First-principles data

Q: What does PBEsol give for TiZn3 (P63/mmc)?
A: The resistivity from phonons at 300 K (in the basal plane) is 31.19 μΩ cm, the resistivity from phonons at 300 K (along c) is 32.68 μΩ cm, the electron-phonon coupling constant λ is 0.413 and the electrons' mean free path at 300 K is 6.099 nm.

Task: estimate the LDA result for Mg3NAs (Pm-3m) (on the lattice of Mg3NSb).
Answer: calculated band gap 0.97 eV

Task: estimate the HSE06 result for La2PtCuGe2 (P-6m2).
Answer: elastic constant C33 118.6 GPa, elastic constant C44 40.89 GPa, Poisson's ratio (Hill average) 0.300, longitudinal speed of sound in a polycrystal 4.160 km/s, transverse speed of sound in a polycrystal 2.225 km/s and elastic Debye temperature 261.1 K

Q: What does PBEsol give for Ta3Mg (P4/mmm)?
A: The lowest optical phonon at the zone centre (negative if imaginary) is 103.0 cm⁻¹.

Task: estimate the HSE06 result for LaGeN2F (Cmcm) (-2.4% uniaxial strain along [100], other dimensions held).
Answer: calculated smallest direct gap 2.635 eV, energy relative to the unstrained cell 3.846 meV/atom and uniaxial stress, positive in tension -3.292 GPa

Q: What does PBEsol give for Ag2AlGaS3Te (P1)?
A: The mean electron effective mass is 0.15 electron masses.

Task: estimate the PBEsol result for In2Ga3Sb3As2 (R3m).
Answer: bulk modulus 52 GPa

Q: What does HSEsol+SOC give for IrRhZnAl (F-43m) (-0.8% biaxial strain in the (110) plane)?
A: The density of states within about 0.2 eV of the Fermi level is 0.187 states/eV per atom, the mean Fermi velocity is 11.64 10⁵ m/s, the energy relative to the unstrained cell is 2.465 meV/atom and the mean in-plane stress, positive in tension is -3.865 GPa.